Sc2Se3 (scandium(III) selenide) (space group P-1); r²SCAN; Sc 3d orbital occupancy per atom 1.6; Se 4p orbital occupancy per atom 4.7; occupied Se 4p band center relative to the valence band maximum -2.36 eV
C13H6Br2ClN2O3Re (space group P-1); r2SCAN+rVV10; Re 5d orbital occupancy per atom 5.7; occupied Re 5d band center relative to the valence band maximum -2.23 eV; C 2p orbital occupancy per atom 2.5; occupied C 2p band center relative to the valence band maximum -5.51 eV; O 2p orbital occupancy per atom 4.4; occupied O 2p band center relative to the valence band maximum -5.71 eV
NiPd8Al2 (space group Immm); r²SCAN; Ni 3d orbital occupancy per atom 8.6; centre of gravity of the occupied Ni 3d states with respect to the Fermi energy -2.18 eV; Pd 4d orbital occupancy per atom 9.4; centre of gravity of the occupied Pd 4d states with respect to the Fermi energy -2.78 eV; Al 3p orbital occupancy per atom 2.0; centre of gravity of the occupied Al 3p states with respect to the Fermi energy -3.76 eV
Ba2SiN2 (space group Cmce); r²SCAN; Ba 5p orbital occupancy per atom 5.9; centre of gravity of the occupied Ba 5p states with respect to the Fermi energy -13.49 eV; Si 3p orbital occupancy per atom 1.9; centre of gravity of the occupied Si 3p states with respect to the Fermi energy -3.37 eV; N 2p orbital occupancy per atom 4.5; centre of gravity of the occupied N 2p states with respect to the Fermi energy -3.00 eV
Ca2La2RhPt2 (space group C2/m); r²SCAN; Pt 5d orbital occupancy per atom 9.2; centre of gravity of the occupied Pt 5d states with respect to the Fermi energy -3.05 eV
La3Rh2Pd2Sn4 (space group Immm); r²SCAN; La 5d orbital occupancy per atom 2.0; centre of gravity of the occupied La 5d states with respect to the Fermi energy -2.22 eV; La 4f orbital occupancy per atom 0.2; centre of gravity of the occupied La 4f states with respect to the Fermi energy -1.62 eV; Rh 4d orbital occupancy per atom 8.4; centre of gravity of the occupied Rh 4d states with respect to the Fermi energy -2.54 eV
Sr3Au6Sn5 (space group Pmmn); r²SCAN; Au 5d orbital occupancy per atom 9.7; centre of gravity of the occupied Au 5d states with respect to the Fermi energy -4.86 eV; Sn 5s orbital occupancy per atom 1.7; centre of gravity of the occupied Sn 5s states with respect to the Fermi energy -7.41 eV; Sn 5p orbital occupancy per atom 3.2; centre of gravity of the occupied Sn 5p states with respect to the Fermi energy -2.91 eV
ordered MgZr0.5Ti0.5 (space group P4mm); r²SCAN; Zr 4d orbital occupancy per atom 3.4; centre of gravity of the occupied Zr 4d states with respect to the Fermi energy -1.53 eV; Ti 3d orbital occupancy per atom 2.9; centre of gravity of the occupied Ti 3d states with respect to the Fermi energy -1.20 eV
CaLaPdZn (space group F-43m); r²SCAN; Zn 3d orbital occupancy per atom 10; centre of gravity of the occupied Zn 3d states with respect to the Fermi energy -7.40 eV
BaSrAuAs (space group F-43m); r2SCAN+rVV10; As 4p orbital occupancy per atom 4.8; occupied As 4p band center relative to the valence band maximum -1.24 eV
NiSiAsO (space group P4/nmm); r²SCAN; As 4p orbital occupancy per atom 3.5; centre of gravity of the occupied As 4p states with respect to the Fermi energy -3.74 eV; O 2p orbital occupancy per atom 4.7; centre of gravity of the occupied O 2p states with respect to the Fermi energy -7.56 eV
Chevrel-phase PrMo6Se8; r²SCAN; Pr 5d orbital occupancy per atom 1.8; Mo 4d orbital occupancy per atom 5.2; centre of gravity of the occupied Mo 4d states with respect to the Fermi energy -2.45 eV; Se 4p orbital occupancy per atom 4.4; centre of gravity of the occupied Se 4p states with respect to the Fermi energy -3.53 eV
KBeInI4 (space group P2_1/m); r2SCAN+rVV10; K 3p orbital occupancy per atom 6.0; occupied K 3p band center relative to the valence band maximum -13.16 eV; In 5s orbital occupancy per atom 2.0; occupied In 5s band center relative to the valence band maximum -2.46 eV; In 5p orbital occupancy per atom 0.9; I 5p orbital occupancy per atom 5.3
C12H8N2O7S (space group Cc); r2SCAN+rVV10; N 2p orbital occupancy per atom 1.9; occupied N 2p band center relative to the valence band maximum -7.29 eV; S 3p orbital occupancy per atom 1.5; occupied S 3p band center relative to the valence band maximum -6.99 eV
MgGa2SiAs4 (space group I-42m); r²SCAN; As 4p orbital occupancy per atom 3.9; occupied As 4p band center relative to the valence band maximum -2.62 eV
Sc3Au3Sb4 (space group I-43d); r²SCAN; Sb 5p orbital occupancy per atom 3.8; occupied Sb 5p band center relative to the valence band maximum -2.94 eV